DFT results

DFT (r2SCAN) gives monoclinic LaThNi2 [P21/m] a worst-axis ρ0λ of 18.1 ×10⁻¹⁶ Ω m². DFT (r2SCAN) gives tetragonal RhPt12Ga3 [P4/mmm] a worst-axis ρ0λ of 17.3 ×10⁻¹⁶ Ω m² and a degree of spin polarization of the current of -8 %. DFT (r2SCAN) predicts that trigonal Ti6O [P-31c] has a worst-axis ρ0λ of 26.6 ×10⁻¹⁶ Ω m². DFT (r2SCAN) gives tetragonal BaScZn2 [P4/mmm] a worst-axis ρ0λ of 25.7 ×10⁻¹⁶ Ω m². DFT (r2SCAN) gives orthorhombic Ti8VSn2 [Immm] a worst-axis ρ0λ of 56.0 ×10⁻¹⁶ Ω m². r²SCAN+rVV10 predicts that BiMoS [C2/m] has a worst-axis ρ0λ of 53.1 ×10⁻¹⁶ Ω m². DFT (r2SCAN) predicts that orthorhombic Ti3SnC [Cmcm] has a worst-axis ρ0λ of 38.6 ×10⁻¹⁶ Ω m². DFT (r2SCAN) predicts that hexagonal W2Rh3Ir3 [P-6m2] has a worst-axis ρ0λ of 12.4 ×10⁻¹⁶ Ω m². DFT (r2SCAN) gives monoclinic YPd4Au5 [C2/m] a worst-axis ρ0λ of 24.2 ×10⁻¹⁶ Ω m². DFT (r2SCAN) gives tetragonal Hf4RuIr3 [I4/mmm] a worst-axis ρ0λ of 16.3 ×10⁻¹⁶ Ω m². DFT (r2SCAN) predicts that hexagonal ScFe3Si2 [P6/mmm] has a worst-axis ρ0λ of 66.6 ×10⁻¹⁶ Ω m². DFT (r2SCAN) predicts that tetragonal Mg4InSn5 [P4/mmm] has a worst-axis ρ0λ of 15.4 ×10⁻¹⁶ Ω m².